Task: estimate the LAK on r2SCAN geometries result for an O atom (bonded to 1 In, 1 Ga and 1 Zn; 2.17 Å from the defect) at interstitial H (charge -1; as a hydroxyl; nearest metals Zn at 2.5 Å, Zn at 2.6 Å, Ga at 2.7 Å, Zn at 2.8 Å and Ga at 3.2 Å) in amorphous InGaZnO4 (cooled at 3 K/ps) (remark: such values missed their lab check; a learned potential made the glass; metals trap two of the electrons, and in HSE06 such forms are almost never as stable as charge +1; includes a lasting rearrangement of the glass).
Answer: C_Q(¹⁷O) 3.52 MHz